pristine W(110), tetrakis(tert-butoxo)hafnium adsorbed on a full inhibitor layer of acetylacetone (enol) (bound by Hacac → C5H7O2* + ½ H2; 2.7 per nm²), less one molecule per cell,, 1.48 nm² surface unit cell; transition-state theory on optB88-vdW//r2SCAN+rVV10 (remark: not checked against measurements; its electronic state is in doubt; with estimated vibrations); Arrhenius activation energy of molecular desorption at 250 °C: 1.19 eV; log10 of the molecular desorption rate constant in s⁻¹ at 150 °C: 6.6; log10 of the molecular desorption rate constant in s⁻¹ at 250 °C: 9.4; log10 of the molecular desorption rate constant in s⁻¹ at 350 °C: 11.2
slab model of the tetragonal ZrO$_2$ (001) surface (P42/nmc, free-standing, 6 cation layers), planes indexed in a 3.6 Å × 3.6 Å × 5.2 Å cell, 3 O → 2 N exchanges at a coverage of 1 per 26 Å² cell on each face; r2SCAN+rVV10 (remark: not checked against measurements); ΔE$_{bulk}$ of the parent phase relative to the m-phase (P21/c): 60.9 meV per cation
amorphous InGaZnO4 of low density (5.24 g/cm³), In atom (neighbours O at 2.03, 2.17, 2.25 and 2.33 Å; nearest metal In at 2.99 Å; 2.25 Å from the defect) with the most spin in its sphere at an O vacancy holding one H (charge 0; as H on metal; the missing O was bonded to 2 In and 2 Zn; nearest metals In at 1.8 Å, In at 2.2 Å, Zn at 2.3 Å, Zn at 2.5 Å and Ga at 4.0 Å); LAK on r2SCAN geometries (remark: a learned potential made the glass; this form is never the stable one in HSE06); l = 0 component of the spin population in the atom's PAW augmentation sphere: 0.134 electrons; on-site p spin magnetisation within the PAW radius: 0.070 electrons; d-orbital spin population in the atom's PAW sphere: 0.001 electrons
gaseous SiF3(Me-amd), name: (N,N'-dimethylacetamidinato)trifluorosilane; binary-encounter-Bethe (BEB) theory on Hartree-Fock orbitals with an ωB97M-V threshold (remark: not checked against measurements); σ$_{ion}$ (total, electron impact, 70 eV): 16.9 Å²; σ$_{ion}$ (total, electron impact, 100 eV): 17.4 Å²; σ$_{ion}$ (total, electron impact, 200 eV): 14.8 Å²; σ$_{ion}$ (total, electron impact, 500 eV): 9.23 Å²; σ$_{ion}$ (total, electron impact, 1000 eV): 5.73 Å²
Nb_W in free-standing monolayer 2H-WSe$_2$ under 4% biaxial tensile strain; HSE06 (remark: the spin is unsure; such sites, shapes and spins missed their lab check); μ$_{spin}$, net, at charge +1: 2 μ_B
CNH surface species on tetragonal MoSi$_2$(110) with Mo and Si in the outermost layer; rev-vdW-DF2; closest C(ads)–Si(surf) contact: 1.90 Å; closest C(ads)–Mo(surf) contact: 2.25 Å; closest N(ads)–Mo(surf) contact: 2.22 Å; C–N bond length in the adsorbate: 1.35 Å; N–H bond length in the adsorbate: 1.03 Å
adsorbed hydrogen atom on a ruthenium (0001) surface already carrying 1.3 cyclopentadienyl ligands per square nanometer, 1.59 nm² surface supercell; rev-vdW-DF2 (remark: this method missed its lab check on clean surfaces); formation energy with H$_2$(g) as the reference state: -0.61 eV
cubic copper (Cu) [Fm-3m], suspended (100)-oriented film, 0.89 nm in thickness,, 5-atomic-layer-thick film; RPBE on rescaled r2SCAN geometries; g(E$_F$), electronic density of states per atom at the Fermi level: 0.317 states/(eV atom)